Crystal; Symmetry; Case; Method; Remark; Result
Zr(cyclo[CCHCHCHCH])(N(CH3)2)3 adsorbed on Al-terminated D023-ZrAl3(110); -; -; optB88-vdW//rev-vdW-DF2; the same calculation in rev-vdW-DF2 missed its lab check; formation energy (reference phases: Zr(s), CH₄(g), NH₃(g), H₂(g)) 6.86 eV
Mo₃Si; Pm3̄n; aluminum incorporated on the silicon sublattice; optB86b-vdW on r2SCAN geometries; not checked against measurements; Al impurity formation energy, referenced to bulk Al and bulk Si 0.25 eV
SrTiO₃ in the cubic Pm-3m structure with 12.5% of the Ti atoms replaced by Si (2.1×10²¹ cm⁻³); -; neutral dopants in a periodic supercell, undoped r2SCAN lattice parameters, without SOC; TASK on r2SCAN geometries; "the same calculation in HSE06 missed its lab check; other states lie between the host-like edges"; computed ΔE_g on doping (host-like band edges) -0.100 eV
amorphous phase of Hf₂Si₂O₅N₂; -; reaction Si-N + HCl → Si-Cl + H-N of one molecule with one Si-N bond, at one Si–N bond (1.75 Å) chosen for its low-lying transition state, where the attacked Si has 2 O and 2 N neighbors and the leaving N has 3 Si, at 110° and 120° to the bond; rev-vdW-DF2 on r2SCAN+rVV10 geometries; "not checked against measurements; a learned potential made the glass; other bonds change too; the search is unsure in glasses with a metal"; pre-reactive complex energy relative to the separated reactants (free molecule and empty glass) 1.02 eV
an extra Co atom in amorphous Si4O5N2; -; charge -1, Fermi level at mid-gap, mean over cells' lowest sites; HSE06 on r2SCAN geometries; "not checked against measurements; a learned potential made the glass"; incorporation energy relative to an isolated Co atom -0.86 eV
SiHCl3 adsorbed on hydroxylated hexagonal La2O3(0001), with 10.0 OH per nm²; -; coverage 0.83 per nm², intact; r2SCAN+rVV10; "one of several forms of this termination; the surface is metastable, as it has a lower form; at best metastable, as a reacted form is lower in r2SCAN+rVV10"; "energy cost of deforming the surface to its adsorbed geometry 1.71 eV; adsorbate strain energy (distortion/interaction analysis) 3.29 eV; interaction energy of the strained adsorbate and surface in the distortion/interaction analysis -7.19 eV; adsorption energy contribution from nonlocal vdW correlation -0.45 eV; ΔZPVE upon adsorption 0.05 eV; largest harmonic wavenumber of the adsorbed species 2012 cm^-1"
abstraction reaction ReF₆ + SiCl₃ → ReF₅ + SiCl₃F in the gas phase; -; -; r2SCAN-D4//ωB97X-D3(BJ); "the same calculation in ωB97M-V missed its lab check on transition metals' reaction enthalpies; strong spin-orbit coupling is left out"; enthalpy change of the reaction at 298 K -210.9 kJ mol⁻¹
tetragonal (P42/nmc) Hf0.75Zr0.25O2 with Si on 6.25% of the cation sites; -; stress-free, one quasi-random Hf23Zr7Si2O64 cell; HSE06; "not checked against measurements; the tetragonal cell is distorted, and is tetragonal only on average"; "smallest pseudocubic lattice constant 5.043 Å; length of the middle pseudocubic axis 5.058 Å; longest pseudocubic lattice parameter 5.206 Å"